Compound & Space group & Case & Method & Remark & Result \\
\hline
Zr2N2O & Immm, #71 & vanadium at the Zr position, with 25% vanadium and +3% equibiaxial strain parallel to (100) in the ordered crystal's frame & r²SCAN & - & total spin magnetic moment of the cell 1 μ_B; maximum local spin moment 0.762 μ_B \\
epsilon-FeSi & P213, #198 & Li(Si) center, sublattice concentration 1/16 & HLE17 & doubtful: the moment doesn't fit the electron count, so bands are partly filled on this k-mesh & total spin magnetic moment of the cell 20.56 μ_B; maximum local spin moment 1.809 μ_B \\
CdCu2SiS3Te & Cm, #8 & Bi(S) center (site 1 of 2), sublattice concentration 1/12 & r²SCAN & - & total spin magnetic moment of the cell 1 μ_B; maximum local spin moment 0.195 μ_B \\
SiO2 & Im-3m, #229 & B(Si) center, sublattice concentration 1/8 & optPBE-vdW & - & total spin magnetic moment of the cell 1 μ_B; maximum local spin moment 0.188 μ_B \\
palmierite-type V2Sr3O8 & - & Al(V) center, with 12.5% aluminum & GGA-PBEsol & - & total spin magnetic moment of the cell 2 μ_B \\
wurtzite-stannite CdCu2GeSe4 & - & Br(Se) center (site 3 of 3), sublattice concentration 1/16 & r²SCAN & - & total spin magnetic moment of the cell 0.926 μ_B; maximum local spin moment 0.181 μ_B \\
VCsP2S7 & C2, #5 & neutral Vac(S) center (site 4 of 4), 33-atom supercell & SOGGA11 & - & total spin magnetic moment of the cell 6 μ_B; maximum local spin moment 1.764 μ_B \\
Fe3MgC & R-3m, #166 & P(C) center, sublattice concentration 1/7 & HSE & - & total spin magnetic moment of the cell 54.28 μ_B; maximum local spin moment 2.734 μ_B \\
AlKC2O6 & R-3, #148 & N(O) center, with 16.7% nitrogen & r²SCAN+D4 & - & total spin magnetic moment of the cell 1 μ_B; maximum local spin moment 0.462 μ_B \\
Zn5HgTe6 & R3, #146 & neutral Zn(Te) center (site 2 of 4), 24-atom supercell & PBEsol+U & doubtful: the moment doesn't fit the electron count, so bands are partly filled on this k-mesh & total spin magnetic moment of the cell 0.521 μ_B; maximum local spin moment 0.071 μ_B \\
MnCl2Br2 & P-1, #2 & Bi(Mn) center, sublattice concentration 1/6 & HSE & - & total spin magnetic moment of the cell 14 μ_B; maximum local spin moment 3.489 μ_B \\
K2HF & P4/mmm, #123 & Ba(K) center (next to 4 F and 2 H), sublattice concentration 1/16 & LDA & doubtful: the moment doesn't fit the electron count, so bands are partly filled on this k-mesh & total spin magnetic moment of the cell 0.695 μ_B; maximum local spin moment 0.041 μ_B \\
Ca2BaAs2O8 & R-3, #148 & neutral V(Ca) center, 26-atom supercell & GGA-PBEsol & - & total spin magnetic moment of the cell 1.997 μ_B; maximum local spin moment 0.249 μ_B \\
LiAgCl2 & I-42d & Se substituting for Cl, 1 in 16 & GGA-PBEsol & - & total spin magnetic moment of the cell 1 μ_B; maximum local spin moment 0.257 μ_B \\
OsYRa2O6 & Fm-3m, #225 & Se(O) center, sublattice concentration 1/18 & r²SCAN+D3(BJ) & not the ground state; doubtful: the cell isn't fully relaxed & total spin magnetic moment of the cell 9 μ_B; maximum local spin moment 1.615 μ_B \\
ZnGeO3 ilmenite & - & Fe(Ge) center, sublattice concentration 1/8 & DD-r²SCANH & - & total spin magnetic moment of the cell 4 μ_B; maximum local spin moment 3.832 μ_B \\